{"compound": "CaCdZnSi2", "space_group": "I-4m2", "method": "MACE-MPA-0 (machine-learned potential)", "formation energy [eV/atom]": -0.20}
{"compound": "monoclinic Mn6WMo2Si3", "space_group": "C2/m", "method": "AM05", "remark": "doubtful: it includes the strain energy of another functional's geometry", "formation energy [eV/atom]": -0.35}
{"compound": "orthorhombic NbY3O7", "space_group": "Cmcm", "method": "r²SCAN", "formation energy [eV/atom]": -3.63}
{"compound": "rhombohedral MoCoY2O6", "space_group": "R-3", "method": "GGA-PBEsol", "remark": "not the ground state", "formation energy [eV/atom]": -2.43}
{"compound": "monoclinic Sn2MoZrS8", "space_group": "C2/m", "method": "GGA-PBEsol", "formation energy [eV/atom]": -0.70}
{"compound": "orthorhombic GaNiRhMn", "space_group": "Pmmm", "method": "HSE", "remark": "doubtful: it includes the strain energy of another functional's geometry", "formation energy [eV/atom]": -0.61}
{"compound": "orthorhombic Au2Mg5Ba", "space_group": "Immm", "method": "MACE-MPA-0 (machine-learned potential)", "formation energy [eV/atom]": -0.44}
{"compound": "Sc3PBi2", "space_group": "P-3m1", "method": "HSE", "remark": "doubtful: it includes the strain energy of another functional's geometry", "formation energy [eV/atom]": -1.09}
{"compound": "tetragonal Al4CoIr2", "space_group": "P4/mmm", "method": "GGA-PBEsol", "formation energy [eV/atom]": -0.74}
{"compound": "tetragonal gallium(III) telluride (Ga2Te3)", "space_group": "I4_1md", "method": "SevenNet-l3i5 (machine-learned potential)", "formation energy [eV/atom]": -0.31, "measured": "Ga2Te3 (F-43m): formation enthalpy = -199 kJ/mol (298 K, calorimetry)"}
{"compound": "NbZr2Se3Te2S", "space_group": "Cm", "method": "rev-vdW-DF2", "formation energy [eV/atom]": -1.06}
{"compound": "trigonal HfSi5C3Ge3", "space_group": "P3m1", "method": "DFT-LDA", "remark": "doubtful: it includes the strain energy of another functional's geometry", "formation energy [eV/atom]": 0.15}
{"compound": "trigonal ordered Sn0.75Si0.75Ge0.5C", "space_group": "P3m1", "method": "HSE", "remark": "doubtful: it includes the strain energy of another functional's geometry", "formation energy [eV/atom]": 0.53}
{"compound": "tetragonal Cr4LuC4", "space_group": "I4/m", "method": "GGA-PBEsol", "formation energy [eV/atom]": -0.27}
{"compound": "Hf3Mn4Al", "space_group": "R-3m", "method": "PET-OMat-S (machine-learned potential)", "formation energy [eV/atom]": -0.21}
{"compound": "PbHg2S3", "space_group": "P3m1", "method": "AM05", "remark": "doubtful: it includes the strain energy of another functional's geometry", "formation energy [eV/atom]": -0.25}
{"compound": "rhombohedral AlY8Sb3Te4", "space_group": "R-3m", "method": "MACE-MPA-0 (machine-learned potential)", "formation energy [eV/atom]": -1.18}
{"compound": "hexagonal Mn6BGe2", "space_group": "P-62m", "method": "r²SCAN", "formation energy [eV/atom]": -0.23}
{"compound": "orthorhombic InTlAg2Sr12", "space_group": "Cmmm", "method": "r²SCAN", "formation energy [eV/atom]": -0.20}
{"compound": "tetragonal FeMn7", "space_group": "I4/mmm", "method": "GGA-PBEsol", "formation energy [eV/atom]": -0.01}
{"compound": "Sc5Ag4Sn", "space_group": "P4/mmm", "method": "MS2", "remark": "doubtful: it includes the strain energy of another functional's geometry", "formation energy [eV/atom]": -0.37}
{"compound": "tetragonal TaAsSe", "space_group": "P4/nmm", "method": "rMS-RPBEl", "remark": "doubtful: it includes the strain energy of another functional's geometry", "formation energy [eV/atom]": -0.14}
{"compound": "monoclinic CrMo2Nb3C2N4", "space_group": "Cm", "method": "MACE-MPA-0 (machine-learned potential)", "formation energy [eV/atom]": -0.50}
{"compound": "rhombohedral BiScS3", "space_group": "R3c", "method": "SCAN+rVV10", "remark": "doubtful: it includes the strain energy of another functional's geometry", "formation energy [eV/atom]": -1.27}